Computed values

With r²SCAN+rVV10, we obtain for tungsten tin sulfide (WSn2S6) in #12 (ε = +2% along [010], all other strain components zero) a mean nearest-neighbour (NN) spacing of 2.472 Å, a minimum distance from W to its nearest neighbors of 2.367 Å and a d_max from W to its first coordination shell of 2.477 Å.
With r²SCAN, we obtain for titanium tungsten aluminum carbide (TiWAlC) in #187 (ε = +1% along [1-100], all other strain components zero) a mean nearest-neighbour (NN) spacing of 2.284 Å, a minimum distance from W to its nearest neighbors of 2.128 Å and a d_max from W to its first coordination shell of 2.134 Å.
With r²SCAN, we obtain for CuGeSiP3 in #8 ((100)-plane biaxial strain: -2.25%, cell clamped out of plane) a mean nearest-neighbour (NN) spacing of 2.211 Å, a minimum distance from Ge to its nearest neighbors of 2.242 Å and a d_max from Ge to its first coordination shell of 2.398 Å.
With GGA-PBEsol, we obtain for sodium scandium titanium oxide (NaScTi2O6) in #146 (at the lattice parameters of NaScPb2O6) a mean nearest-neighbour (NN) spacing of 1.937 Å and an average distance from the Ti site to its 6 nearest neighbors of 2.148 Å.
Calculations on AlGaAsSb in #156 (at the lattice parameters of GaAlPSb) with r²SCAN yield a mean nearest-neighbour (NN) spacing of 2.479 Å and an average distance from the As site to its 4 nearest neighbors of 2.472 Å.
With HSE, we obtain for chalcopyrite MgSiP2 in I-42d (+1% uniaxial strain along [100], other dimensions held) a mean nearest-neighbour (NN) spacing of 2.327 Å, a minimum distance from P to its nearest neighbors of 2.252 Å and a d_max from P to its first coordination shell of 2.254 Å.
Calculations on PbTlIBr2 in #36 (at the lattice parameters of CsPbIBr2) with HSE yield a mean nearest-neighbour (NN) spacing of 3.125 Å and an average distance from the Tl site to its 8 nearest neighbors of 3.790 Å.
With GGA-PBEsol, we obtain for calcium nitride chloride in #166 (applied [1-100]–[11-20] shear of +4.5%) a mean nearest-neighbour (NN) spacing of 2.510 Å, a minimum distance from Cl to its nearest neighbors of 2.898 Å and a d_max from Cl to its first coordination shell of 2.948 Å.
Calculations on magnesium lanthanum hafnium oxide (MgLa2HfO6) in #148 (at the lattice parameters of MgLa2GeO6) with HSE yield a mean nearest-neighbour (NN) spacing of 2.044 Å and an average distance from the Hf site to its 6 nearest neighbors of 2.006 Å.
Calculations on Fe2PtCo3Ir2 intermetallic in #47 (at the lattice parameters of Fe2PtPd3Ir2) with GGA-PBEsol yield a mean nearest-neighbour (NN) spacing of 2.663 Å and an average distance from the Co site to its 12 nearest neighbors of 2.688 Å.
With r²SCAN, we obtain for Bi4Pt4TiZrMg2 in #82 (at the lattice parameters of Mg2ZrTiNi4Bi4) a mean nearest-neighbour (NN) spacing of 2.638 Å and an average distance from the Pt site to its 8 nearest neighbors of 2.671 Å.
Calculations on strontium manganese antimonide (SrMnSb2) in #129 ((001)-plane biaxial strain: +1.5%, cell clamped out of plane) with r²SCAN yield a mean nearest-neighbour (NN) spacing of 3.044 Å, a minimum distance from Sr to its nearest neighbors of 3.461 Å and a d_max from Sr to its first coordination shell of 3.913 Å.
Calculations on ZrHfCrC in P-6m2 (on the lattice of ZrWCrC) with GGA-PBEsol yield a mean nearest-neighbour (NN) spacing of 2.238 Å and an average distance from the Hf site to its 12 nearest neighbors of 2.937 Å.
With HSE, we obtain for Mg6Pb2Se4Te3S in #42 ((001)-plane biaxial strain: -3%, cell clamped out of plane) a mean nearest-neighbour (NN) spacing of 2.595 Å, a minimum distance from Te to its nearest neighbors of 2.708 Å and a d_max from Te to its first coordination shell of 3.022 Å.
With HSE, we obtain for lead mercury sulfide (PbHg2S3) in #156 (at the lattice parameters of PbCd2S3) a mean nearest-neighbour (NN) spacing of 2.595 Å and an average distance from the Hg site to its 4 nearest neighbors of 2.566 Å.
With r²SCAN, we obtain for tantalum molybdenum carbide (TaMoC2) in #187 (applied [0001]–[11-20] shear of +6.75%) a mean nearest-neighbour (NN) spacing of 2.165 Å, a minimum distance from Ta to its nearest neighbors of 2.193 Å and a d_max from Ta to its first coordination shell of 2.367 Å.
Calculations on Co2Cu2Ni3 intermetallic in #160 (at the lattice parameters of Co2Pd2Ni3) with GGA-PBEsol yield a mean nearest-neighbour (NN) spacing of 2.515 Å and an average distance from the Cu site to its 12 nearest neighbors of 2.582 Å.
With r²SCAN, we obtain for Zr2V2S7Se in Cm (on the lattice of Zr2Sn2S7Se) a mean nearest-neighbour (NN) spacing of 2.395 Å and an average distance from the V site to its 6 nearest neighbors of 2.477 Å.
With HSE06+D3, we obtain for YAlCl6 in C2 (+2% biaxial strain in the (001) plane, other dimensions held) a mean nearest-neighbour (NN) spacing of 2.378 Å, a minimum distance from Cl to its nearest neighbors of 2.331 Å and a d_max from Cl to its first coordination shell of 2.659 Å.
With HSE, we obtain for AgK5O2Se in #123 (ε = +2% along [001], all other strain components zero) a mean nearest-neighbour (NN) spacing of 2.551 Å, a minimum distance from O to its nearest neighbors of 2.023 Å and a d_max from O to its first coordination shell of 2.023 Å.
Calculations on ZnBiPTe in #166 ((0001)-plane biaxial strain: +1%, cell clamped out of plane) with HSE06+D3 yield a mean nearest-neighbour (NN) spacing of 2.747 Å, a minimum distance from Bi to its nearest neighbors of 2.994 Å and a d_max from Bi to its first coordination shell of 3.081 Å.
With GGA-PBEsol, we obtain for Os2Co3Ge in P-3m1 (on the lattice of Fe2Co3Ge) a mean nearest-neighbour (NN) spacing of 2.371 Å and an average distance from the Os site to its 14 nearest neighbors of 2.606 Å.
With GGA-PBEsol, we obtain for Fe3PtNi4 in Pmmm (+1% uniaxial strain along [100], other dimensions held) a mean nearest-neighbour (NN) spacing of 2.491 Å, a minimum distance from Ni to its nearest neighbors of 2.479 Å and a d_max from Ni to its first coordination shell of 2.583 Å.
With GGA-PBEsol, we obtain for CaSrNaKI6 in #146 (ε = +2% along [11-20], all other strain components zero) a mean nearest-neighbour (NN) spacing of 3.181 Å, a minimum distance from K to its nearest neighbors of 3.420 Å and a d_max from K to its first coordination shell of 3.606 Å.
With r²SCAN, we obtain for tantalum ruthenium phosphide (TaRuP) in #62 (at the lattice parameters of TaFeP) a mean nearest-neighbour (NN) spacing of 2.352 Å and an average distance from the Ru site to its 12 nearest neighbors of 2.597 Å.
With GGA-PBEsol, we obtain for AgLi2LaBi2 intermetallic in #164 (at the lattice parameters of NaLi2LaBi2) a mean nearest-neighbour (NN) spacing of 2.987 Å and an average distance from the Ag site to its 14 nearest neighbors of 3.247 Å.
With r²SCAN, we obtain for MoAu5 intermetallic in #189 ((0001)-plane biaxial strain: +2%, cell clamped out of plane) a mean nearest-neighbour (NN) spacing of 2.856 Å, a minimum distance from Au to its nearest neighbors of 2.798 Å and a d_max from Au to its first coordination shell of 2.979 Å.
Calculations on CrPt2 in Immm (on the lattice of NbPt2) with r²SCAN yield a mean nearest-neighbour (NN) spacing of 2.780 Å and an average distance from the Cr site to its 12 nearest neighbors of 2.812 Å.
With r²SCAN, we obtain for brookite titanium(IV) oxide (ε = +1.5% along [100], all other strain components zero) a mean nearest-neighbour (NN) spacing of 1.899 Å, a minimum distance from O to its nearest neighbors of 1.879 Å and a d_max from O to its first coordination shell of 2.057 Å.
With rev-vdW-DF2, we obtain for CaB2F8 in P-3m1 (+1.6% biaxial strain in the (0001) plane, other dimensions held) a mean nearest-neighbour (NN) spacing of 1.489 Å, a minimum distance from B to its nearest neighbors of 1.374 Å and a d_max from B to its first coordination shell of 1.433 Å.
Calculations on chalcopyrite silver aluminium diselenide in #122 (ε = +1% along [001], all other strain components zero) with HSE yield a mean nearest-neighbour (NN) spacing of 2.473 Å, a minimum distance from Se to its nearest neighbors of 2.403 Å and a d_max from Se to its first coordination shell of 2.682 Å.
Calculations on Ta2Si3 in C2/m (on the lattice of Ta2Al3) with r²SCAN yield a mean nearest-neighbour (NN) spacing of 2.647 Å and an average distance from the Si site to its 12 nearest neighbors of 2.871 Å.